When FeHfPtSi2 (No. 119) is calculated with r2SCAN meta-GGA, the elastic constant C33 is 385.1 GPa, the elastic constant C44 is 94.41 GPa, the Poisson's ratio (Voigt–Reuss–Hill average) is 0.288, the polycrystalline longitudinal elastic wave velocity v_l is 5.578 km/s, the aggregate shear-wave velocity V_S is 3.041 km/s and the Debye temperature from elastic wave velocities is 414.3 K.

When HfTa4W5 (No. 123) is calculated with GGA-PBEsol, the elastic constant C33 is 346.6 GPa, the elastic constant C44 is 70.67 GPa, the Poisson's ratio (Voigt–Reuss–Hill average) is 0.363, the polycrystalline longitudinal elastic wave velocity v_l is 4.347 km/s, the aggregate shear-wave velocity V_S is 2.014 km/s and the Debye temperature from elastic wave velocities is 263.9 K.

When Ba4BiO6 (R-3c) is calculated with GGA-PBEsol, the elastic constant C33 is 173.0 GPa, the elastic constant C44 is 34.58 GPa, the Poisson's ratio (Voigt–Reuss–Hill average) is 0.311, the polycrystalline longitudinal elastic wave velocity v_l is 4.192 km/s, the aggregate shear-wave velocity V_S is 2.195 km/s and the Debye temperature from elastic wave velocities is 276.0 K.

When Pb3Pd2 (No. 194) is calculated with GGA-PBEsol, the elastic constant C33 is 117.6 GPa, the elastic constant C44 is 30.95 GPa, the Poisson's ratio (Voigt–Reuss–Hill average) is 0.374, the polycrystalline longitudinal elastic wave velocity v_l is 3.095 km/s, the aggregate shear-wave velocity V_S is 1.387 km/s and the Debye temperature from elastic wave velocities is 162.6 K.

We ran GGA-PBEsol on Y3Si2C2 (I4/mmm) and found that its elastic constant C33 is 207.0 GPa, its elastic constant C44 is 34.64 GPa, its Poisson's ratio (Voigt–Reuss–Hill average) is 0.289, its polycrystalline longitudinal elastic wave velocity v_l is 5.985 km/s, its aggregate shear-wave velocity V_S is 3.262 km/s and its Debye temperature from elastic wave velocities is 418.3 K.

We ran HSE06 hybrid DFT on CaInBr3 (R3m) (on the lattice of CaInCl3) and found that its elastic constant C33 is 38.26 GPa, its elastic constant C44 is 19.92 GPa, its Poisson's ratio (Voigt–Reuss–Hill average) is 0.363, its polycrystalline longitudinal elastic wave velocity v_l is 3.425 km/s, its aggregate shear-wave velocity V_S is 1.587 km/s and its Debye temperature from elastic wave velocities is 167.2 K.

We ran r2SCAN meta-GGA on BiCl6Ga (No. 148) and found that its elastic constant C33 is 60.40 GPa, its elastic constant C44 is 27.50 GPa, its Poisson's ratio (Voigt–Reuss–Hill average) is 0.238, its polycrystalline longitudinal elastic wave velocity v_l is 3.664 km/s, its aggregate shear-wave velocity V_S is 2.148 km/s and its Debye temperature from elastic wave velocities is 242.4 K.

When Ta2Ni2AlIn (P-4m2) is calculated with r2SCAN meta-GGA, the elastic constant C33 is 301.7 GPa, the elastic constant C44 is 86.61 GPa, the Poisson's ratio (Voigt–Reuss–Hill average) is 0.264, the polycrystalline longitudinal elastic wave velocity v_l is 5.303 km/s, the aggregate shear-wave velocity V_S is 3.001 km/s and the Debye temperature from elastic wave velocities is 389.4 K.

We ran r2SCAN meta-GGA on Co2AgSn4 (R-3m) and found that its elastic constant C33 is 168.9 GPa, its elastic constant C44 is 46.17 GPa, its Poisson's ratio (Voigt–Reuss–Hill average) is 0.302, its polycrystalline longitudinal elastic wave velocity v_l is 4.270 km/s, its aggregate shear-wave velocity V_S is 2.273 km/s and its Debye temperature from elastic wave velocities is 280.7 K.

When SrPtSn2Ge (I4mm) is calculated with r2SCAN meta-GGA, the elastic constant C33 is 120.3 GPa, the elastic constant C44 is 33.59 GPa, the Poisson's ratio (Voigt–Reuss–Hill average) is 0.315, the polycrystalline longitudinal elastic wave velocity v_l is 3.796 km/s, the aggregate shear-wave velocity V_S is 1.973 km/s and the Debye temperature from elastic wave velocities is 227.3 K.

When BaSiZn3 (No. 129) is calculated with GGA-PBEsol, the elastic constant C33 is 75.84 GPa, the elastic constant C44 is 45.67 GPa, the Poisson's ratio (Voigt–Reuss–Hill average) is 0.244, the polycrystalline longitudinal elastic wave velocity v_l is 4.187 km/s, the aggregate shear-wave velocity V_S is 2.437 km/s and the Debye temperature from elastic wave velocities is 294.7 K.

When PSnTi2 (No. 194) is calculated with DFT-LDA, the elastic constant C33 is 188.6 GPa, the elastic constant C44 is 109.5 GPa, the Poisson's ratio (Voigt–Reuss–Hill average) is 0.302, the polycrystalline longitudinal elastic wave velocity v_l is 5.769 km/s, the aggregate shear-wave velocity V_S is 3.071 km/s and the Debye temperature from elastic wave velocities is 397.0 K.